Computed values

Task: estimate the PBEsol ΔSCF on HSE06 geometries result for a Si atom (bonded to 1 O at 1.61 Å and 3 Si at 2.33 Å; bonded to the added O; 6.4 Å into the Si from the interface) at interstitial O (charge 0; 7.9 Å into the Si from the interface) in a stack of SiO2 on Si(110) (remark: atoms' shifts narrowly missed their lab check; one small model of the interface; the frozen core made Si's shifts 12% too large in test molecules).
Answer: Si 2p BE shift (zero at the mean line inside defect-free Si) 0.53 eV, initial-state contribution to the Si 2p core-level shift relative to the mean line position inside the defect-free Si 0.22 eV and final-state contribution to the Si 2p core-level shift relative to the mean line inside defect-free Si 0.31 eV